DFT results

CrMo6Ta (Cmmm, No. 65) / SevenNet-0 (machine-learned potential) / formation energy: -0.06 eV per atom
Fe5VTa4 (P4/mmm, No. 123) / MACE-MPA-0 (machine-learned potential) / formation energy: -0.14 eV per atom
WNbB2 (Amm2, No. 38) / OFR2 / formation energy: -0.62 eV per atom
NiAu4 (I4/mmm, No. 139) / HSE06 (remark: doubtful: it includes the strain energy of another functional's geometry) / formation energy: 0.07 eV per atom
Mn3NbZn8 (P3m1) / PET-OMat-S (machine-learned potential) / formation energy: 0.03 eV per atom
VK2I5Br (I4mm, No. 107) / SevenNet-0 (machine-learned potential) (remark: doubtful: it relaxed to a cell whose proportions differ from the given one's by over 8%) / formation energy: -1.09 eV per atom
Cr3Co (Pm-3n) / HSE06 (remark: doubtful: it includes the strain energy of another functional's geometry) / formation energy: 0.96 eV per atom
C16H16N2S4 (P-1, No. 2) / HSE06+D3(BJ) (remark: doubtful: it includes the strain energy of another functional's geometry) / formation energy: -0.01 eV per atom
BiInNiPd (P4mm, No. 99) / rMS-RPBEl (remark: doubtful: it includes the strain energy of another functional's geometry) / formation energy: -0.05 eV per atom
Ag4FeHf5 (P4/mmm, No. 123) / PBEsol / formation energy: -0.05 eV per atom
Mn5Ge (P-62m) / r2SCAN / formation energy: 0.39 eV per atom
In2Cu4Au3 (C2/m, No. 12) / PBEsol / formation energy: -0.06 eV per atom
CuTiN2 (Pnma) / r2SCAN / formation energy: -0.77 eV per atom
Zn3Ni2Zr (P6/mmm, No. 191) / vdW-DF2 / formation energy: -0.26 eV per atom
BiSnMg8Ba4As6 (I-42m, No. 121) / r2SCAN / formation energy: -0.75 eV per atom
PbAlNi (F-43m, No. 216) / RPA@r2SCAN / formation energy: -0.09 eV per atom